First-principles data

transition-state theory on HSE06-D3(BJ)//r2SCAN+rVV10 predicts that the etch step (*Si)2SiCl2 + HCl(g) → (*Si)SiCl3 + *SiH (HCl breaking the Si-Si back bond; once the site has reacted with 1 Cl2) on Si(100)-(2×1), with one Cl on each dimer atom (1.18 nm² cell) (remark: r2SCAN+rVV10 missed its lab check on barriers; includes the strain of a crowded layer) has a log10 of the rate of crossing the barrier in s⁻¹ (from the gas at 1 Torr, per free site, 25 °C) of -21.4, a log10 of the rate of crossing the barrier in s⁻¹ (from the gas at 1 Torr, per free site, 250 °C) of -11.2, a log10 of the rate of crossing the barrier in s⁻¹ (from the gas at 1 Torr, per free site, 600 °C) of -5.6, a log10 of the rate constant of crossing the barrier in s⁻¹ (from the adsorbed state, 25 °C) of -15.4 and a log10 of the rate constant of crossing the barrier in s⁻¹ (from the adsorbed state, 250 °C) of -4.2.
transition-state theory on HSE06-D3(BJ)//r2SCAN+rVV10 with a ωB97M-V cluster correction gives the etch step (*CH2)(*O)2SiF + HCl(g) → (*CH2)(*O)SiClF + *OH (HCl breaking the Si-O back bond; CH2 in place of one of the site's O neighbours) on OH-terminated SiO2(101) (α-cristobalite, single silanols, 4.9 OH nm⁻²) (periodic slab with a lateral area of 1.63 nm²) (remark: r2SCAN+rVV10 missed its lab check on barriers) a log10 of the rate of crossing the barrier in s⁻¹ (from the gas at 1 Torr, per free site, 25 °C) of -19.5, a log10 of the rate of crossing the barrier in s⁻¹ (from the gas at 1 Torr, per free site, 250 °C) of -10.2, a log10 of the rate of crossing the barrier in s⁻¹ (from the gas at 1 Torr, per free site, 600 °C) of -5.1, a log10 of the rate constant of crossing the barrier in s⁻¹ (from the adsorbed state, 25 °C) of -15.1, a log10 of the rate constant of crossing the barrier in s⁻¹ (from the adsorbed state, 250 °C) of -3.4 and a log10 of the rate constant of crossing the barrier in s⁻¹ (from the adsorbed state, 600 °C) of 2.8.
transition-state theory on rev-vdW-DF2//r2SCAN+rVV10 predicts that the reaction Si2H6(g) + Cl* → SiH3* + SiH3Cl(g) (exchange with a surface group; the two bonds swap partners) at a surface Ge atom next to Ge on Cl-covered Si(001)-2×1 (2.36 nm² cell) (remark: not checked against measurements) has a log10 of the rate of crossing the barrier in s⁻¹ (from the gas at 1 Torr, per free site, 400 °C) of -12.2, a log10 of the rate of crossing the barrier in s⁻¹ (from the gas at 1 Torr, per free site, 600 °C) of -9.0, a log10 of the rate of crossing the barrier in s⁻¹ (from the gas at 1 Torr, per free site, 800 °C) of -7.0, a log10 of the rate of crossing the barrier in s⁻¹ (from the gas at 1 Torr, per free site, 1000 °C) of -5.5 and a log10 of the rate constant of crossing the barrier in s⁻¹ (from the adsorbed state, 400 °C) of -3.9.